Simulation summary

Crystal & Symmetry & Method & Direct absorption edge (α = 1 μm⁻¹) [eV] & Calculated absorption onset relative to the band gap [eV] & Direct absorption edge (α = 10 μm⁻¹) [eV] & Optical absorption coefficient for vertical transitions at a wavelength of 589 nm [per μm] & Theoretical maximum power conversion efficiency of a 0.5 μm thick solar cell from direct absorption [%] \\
\hline
cesium bromodiiodide & Pnma, no. 62 & r2SCAN+rVV10 shifted to the HSE06 gap & 2.87 & 0.05 & 2.92 & 0.00 & 6.0 \\